Computed values

- orthorhombic Y3Mg2RhIr2Zn (Amm2, no. 38): DFT-r2SCAN volume per atom 19.9 Å3/atom
- hexagonal PuH3 (P6_3/mmc, no. 194): DFT-r2SCAN volume per atom 10.2 Å3/atom
- rhombohedral Rb2U3ZrO12 (R-3m, no. 166): DFT-r2SCAN volume per atom 18.6 Å3/atom
- trigonal NaSrCuF6 (P312, no. 149): DFT-r2SCAN volume per atom 14.4 Å3/atom
- tetragonal Ca9In4N (I4/m, no. 87): DFT-r2SCAN volume per atom 29.7 Å3/atom
- Ba2In2Sn2P (C2/m): DFT-r2SCAN volume per atom 32.1 Å3/atom
- Zr5AlSn2 (I4/mcm): DFT-r2SCAN volume per atom 21.8 Å3/atom
- NiTi2O2(PO4)2 (P21/c): r2SCAN+U volume per atom 11.5 Å3/atom
- Zr4AlGe (P4/mcc): DFT-r2SCAN volume per atom 20.5 Å3/atom
- orthorhombic LiPtInO4 (Imma, no. 74): DFT-r2SCAN volume per atom 12.4 Å3/atom
- trigonal BaCoAtO6 (P312, no. 149): r2SCAN+U volume per atom 15.1 Å3/atom
- orthorhombic Ca4Au3Si (Pmm2, no. 25): DFT-r2SCAN volume per atom 25.0 Å3/atom
- Mo2Ni3Ge (P63/mmc): DFT-r2SCAN volume per atom 12.4 Å3/atom
- triclinic Na2Ni3O7 (P-1, no. 2): r2SCAN+U volume per atom 10.7 Å3/atom
- NpCuAs2 (P4/nmm): DFT-r2SCAN volume per atom 19.3 Å3/atom
- K3PaCl7 (Cm): r2SCAN+rVV10 volume per atom 30.8 Å3/atom
- RhAs2 (Pnnm): DFT-r2SCAN volume per atom 17.6 Å3/atom
- monoclinic CsMnInI4 (P2_1/m, no. 11): r2SCAN+U+rVV10 volume per atom 43.0 Å3/atom
- tetragonal U2Ni2In (P4/mbm, no. 127): DFT-r2SCAN volume per atom 19.7 Å3/atom
- rhombohedral SrSnSe2 (R-3m, no. 166): r2SCAN+rVV10 volume per atom 29.1 Å3/atom
- tetragonal BaAgGa6 (P4/mmm, no. 123): DFT-r2SCAN volume per atom 21.1 Å3/atom
- triclinic C19H24N4O3 (P1, no. 1): r2SCAN+rVV10 volume per atom 8.7 Å3/atom
- triclinic C11H9F2N5OS (P-1, no. 2): r2SCAN+rVV10 volume per atom 10.2 Å3/atom
- triclinic Nb3Ir2Se10 (P-1, no. 2): r2SCAN+rVV10 volume per atom 22.1 Å3/atom